Calculated properties

When Li4CoH4 [I4/m] is calculated with r²SCAN+rVV10, the cell volume per atom is 8.1 Å3/atom. When YbAg2Si2 [I4/mmm] is calculated with r2SCAN, the cell volume per atom is 18.5 Å3/atom.